Computed values

## Sc2Au in Pnma
r2SCAN meta-GGA results
elastic tensor component C44: 51.9 GPa
elastic tensor component C55: 19.6 GPa
elastic tensor component C66: 45.6 GPa

## C9H8MnO6 in P21
r²SCAN+rVV10 results
elastic tensor component C11: 44.5 GPa
elastic tensor component C12: 11.9 GPa
elastic tensor component C13: 16.0 GPa
elastic tensor component C22: 30.1 GPa
elastic tensor component C23: 17.0 GPa
elastic tensor component C33: 28.7 GPa

## Ag2CuAlO4 in P2/m
r2SCAN meta-GGA results
elastic tensor component C46: 0.8 GPa

## fenaksite (KNaFeSi4O10)
r²SCAN+U results
elastic tensor component C11: 168 GPa
elastic tensor component C12: 33.1 GPa
elastic tensor component C13: 33.4 GPa
elastic tensor component C22: 51.6 GPa
elastic tensor component C23: 41.4 GPa
elastic tensor component C33: 143 GPa

## CuSeO4·H2O in P-1
r2SCAN meta-GGA results
elastic tensor component C44: 37.1 GPa
elastic tensor component C55: 23.3 GPa
elastic tensor component C66: 26.6 GPa
elastic tensor component C14: -8.9 GPa
elastic tensor component C15: 9.8 GPa
elastic tensor component C16: 5.8 GPa

## AuSbF6 in P-1
r2SCAN meta-GGA results
elastic tensor component C11: 22.3 GPa
elastic tensor component C12: 9.3 GPa
elastic tensor component C13: 18.9 GPa
elastic tensor component C22: 19.5 GPa
elastic tensor component C23: 12.7 GPa
elastic tensor component C33: 43.4 GPa

## V4W3Mo4 in C2/m
r2SCAN meta-GGA results
elastic tensor component C11: 378 GPa
elastic tensor component C12: 184 GPa
elastic tensor component C13: 216 GPa
elastic tensor component C22: 382 GPa
elastic tensor component C23: 206 GPa
elastic tensor component C33: 360 GPa

## C26H22N4O6 in P-1
r²SCAN+rVV10 results
elastic tensor component C44: 9.8 GPa
elastic tensor component C55: 4.8 GPa
elastic tensor component C66: 5.2 GPa
elastic tensor component C14: -0.7 GPa
elastic tensor component C15: 2.1 GPa
elastic tensor component C16: 0.5 GPa

## YCuAsO in P4/nmm
r2SCAN meta-GGA results
elastic tensor component C11: 161 GPa
elastic tensor component C12: 65.7 GPa
elastic tensor component C13: 74.1 GPa
elastic tensor component C33: 86.4 GPa
elastic tensor component C44: 31.6 GPa
elastic tensor component C66: 60.6 GPa

## Sr2CaAg in Pnma
r2SCAN meta-GGA results
elastic tensor component C44: 4.9 GPa
elastic tensor component C55: 12.6 GPa
elastic tensor component C66: 11.2 GPa

## orthorhombic dicalcium silicide
r2SCAN meta-GGA results
elastic tensor component C44: 21.8 GPa
elastic tensor component C55: 22.5 GPa
elastic tensor component C66: 35.5 GPa

## Ni2TiGe in P6_3/mmc
r2SCAN meta-GGA results
elastic tensor component C11: 329 GPa
elastic tensor component C12: 149 GPa
elastic tensor component C13: 104 GPa
elastic tensor component C33: 311 GPa
elastic tensor component C44: 74.0 GPa

## Ti5Sn2C3 in R-3m
r2SCAN meta-GGA results
elastic tensor component C11: 324 GPa
elastic tensor component C12: 92.7 GPa
elastic tensor component C13: 77.4 GPa
elastic tensor component C33: 304 GPa
elastic tensor component C44: 111 GPa
elastic tensor component C14: 0.3 GPa

## Ba2RhPt3Ga4 in P-4m2
r2SCAN meta-GGA results
elastic tensor component C11: 136 GPa
elastic tensor component C12: 76.8 GPa
elastic tensor component C13: 73.1 GPa
elastic tensor component C33: 109 GPa
elastic tensor component C44: 42.1 GPa
elastic tensor component C66: 27.8 GPa

## MnSiN2 (manganese silicon nitride) in Pna2_1
r2SCAN meta-GGA results
elastic tensor component C11: 315 GPa
elastic tensor component C12: 130 GPa
elastic tensor component C13: 106 GPa
elastic tensor component C22: 319 GPa
elastic tensor component C23: 134 GPa
elastic tensor component C33: 364 GPa

## Ca2MnIrO6 in P2_1/c
r²SCAN+U results
elastic tensor component C46: -5.3 GPa

## CaLa4Ag5 in P4/mmm
r2SCAN meta-GGA results
elastic tensor component C11: 67.3 GPa
elastic tensor component C12: 38.7 GPa
elastic tensor component C13: 40.9 GPa
elastic tensor component C33: 72.9 GPa
elastic tensor component C44: 21.7 GPa
elastic tensor component C66: 24.2 GPa

## CaCoGa3 in C2/m
r2SCAN meta-GGA results
elastic tensor component C44: 38.6 GPa
elastic tensor component C55: 46.8 GPa
elastic tensor component C66: 48.1 GPa
elastic tensor component C15: -13.5 GPa
elastic tensor component C25: -4.0 GPa
elastic tensor component C35: 7.0 GPa

## KBN2H6 in P2_1
r²SCAN+rVV10 results
elastic tensor component C46: -1.8 GPa

## SrPtCd in Pnma
r2SCAN meta-GGA results
elastic tensor component C11: 101 GPa
elastic tensor component C12: 45.9 GPa
elastic tensor component C13: 43.5 GPa
elastic tensor component C22: 90.1 GPa
elastic tensor component C23: 66.3 GPa
elastic tensor component C33: 100 GPa

## Ca4Al3Ge in Pmm2
r2SCAN meta-GGA results
elastic tensor component C44: 21.2 GPa
elastic tensor component C55: 32.6 GPa
elastic tensor component C66: 38.0 GPa

## CrF2 (chromium(II) fluoride) in P2_1/c
r²SCAN+U results
elastic tensor component C46: -9.6 GPa

## Sr2MgIn in Cmcm
r2SCAN meta-GGA results
elastic tensor component C11: 61.9 GPa
elastic tensor component C12: 11.3 GPa
elastic tensor component C13: 7.2 GPa
elastic tensor component C22: 58.3 GPa
elastic tensor component C23: 19.5 GPa
elastic tensor component C33: 50.1 GPa

## Mg3Zr2NbN6 in C2/m
r2SCAN meta-GGA results
elastic tensor component C11: 329 GPa
elastic tensor component C12: 112 GPa
elastic tensor component C13: 133 GPa
elastic tensor component C22: 454 GPa
elastic tensor component C23: 73.5 GPa
elastic tensor component C33: 390 GPa

## MgHfPt4Si2 in Amm2
r2SCAN meta-GGA results
elastic tensor component C44: 89.5 GPa
elastic tensor component C55: 55.2 GPa
elastic tensor component C66: 79.6 GPa

## Sc2Pt3Al5 in Cmc21
r2SCAN meta-GGA results
elastic tensor component C11: 239 GPa
elastic tensor component C12: 90.0 GPa
elastic tensor component C13: 101 GPa
elastic tensor component C22: 220 GPa
elastic tensor component C23: 102 GPa
elastic tensor component C33: 162 GPa

## Y2CoPt3Ge4 in P-4m2
r2SCAN meta-GGA results
elastic tensor component C11: 181 GPa
elastic tensor component C12: 97.6 GPa
elastic tensor component C13: 130 GPa
elastic tensor component C33: 183 GPa
elastic tensor component C44: 49.8 GPa
elastic tensor component C66: 40.3 GPa

## HfGa in Pbcm
r2SCAN meta-GGA results
elastic tensor component C11: 250 GPa
elastic tensor component C12: 88.0 GPa
elastic tensor component C13: 75.4 GPa
elastic tensor component C22: 242 GPa
elastic tensor component C23: 58.6 GPa
elastic tensor component C33: 225 GPa

## C14H15Cl2NS in P-1
r²SCAN+rVV10 results
elastic tensor component C44: 8.2 GPa
elastic tensor component C55: 5.5 GPa
elastic tensor component C66: 5.3 GPa
elastic tensor component C14: 0.6 GPa
elastic tensor component C15: 0.9 GPa
elastic tensor component C16: -1.6 GPa

## Ag2Zn9Al in P4/mmm
r2SCAN meta-GGA results
remark: elastically unstable
elastic tensor component C11: 125 GPa
elastic tensor component C12: 81.7 GPa
elastic tensor component C13: 70.4 GPa
elastic tensor component C33: 138 GPa
elastic tensor component C44: -9.0 GPa
elastic tensor component C66: 7.7 GPa

## Mg2Zr in I4/mmm
r2SCAN meta-GGA results
elastic tensor component C11: 115 GPa
elastic tensor component C12: 24.2 GPa
elastic tensor component C13: 42.1 GPa
elastic tensor component C33: 74.6 GPa
elastic tensor component C44: 66.6 GPa
elastic tensor component C66: 26.6 GPa

## BaNd2CoO5 in Immm
r²SCAN+U results
elastic tensor component C11: 251 GPa
elastic tensor component C12: 60.1 GPa
elastic tensor component C13: 98.3 GPa
elastic tensor component C22: 239 GPa
elastic tensor component C23: 67.9 GPa
elastic tensor component C33: 228 GPa